Si-N cleavage reaction in silicon nitride wet etching by aqueous OH⁻ (model cluster Si(NHSiH3)2(NH2)-NHSiH3), 3 further explicit waters, etchant at 1 mol/L, associative path by ωB97M-V/SMD//B3LYP-D4 (remark: this method missed its lab check; ωB97M-V's Si-N barriers are far below those from measured etch rates) -> gas-phase electronic contribution to the activation free energy at 25 °C -80.5 kJ mol⁻¹, solvation contribution to the Gibbs free energy of activation (implicit solvent, 25 °C) 57.7 kJ mol⁻¹, contribution of the zero-point energy change to the free energy of activation at 25 °C 13.5 kJ mol⁻¹, thermal enthalpy term ΔH‡_therm of the Gibbs energy of activation at 25 °C -7.1 kJ mol⁻¹, −TΔ‡S (25 °C) 71.6 kJ mol⁻¹
HF2⁻-induced splitting of the Sn–N bond in the oxidized tin nitride surface model Sn(OH)3-NHSn(OH)3 under aqueous conditions, 3 further explicit waters, etchant at 1 mol/L, a path on which the metal first binds the new group by ωB97M-V/SMD//B3LYP-D4 (remark: this method missed its lab check; the metal has fewer neighbors than in many solids, so may react far more easily than its film; the metal may hold too few waters; ωB97M-V's barriers on metals are below measured ones; forms with a further bridge, which can be much lower, were left out) -> gas-phase electronic contribution to the activation free energy at 25 °C 82.3 kJ mol⁻¹, solvation contribution to the Gibbs free energy of activation (implicit solvent, 25 °C) -25.1 kJ mol⁻¹, contribution of the zero-point energy change to the free energy of activation at 25 °C -1.0 kJ mol⁻¹, thermal enthalpy term ΔH‡_therm of the Gibbs energy of activation at 25 °C -1.4 kJ mol⁻¹, −TΔ‡S (25 °C) 2.5 kJ mol⁻¹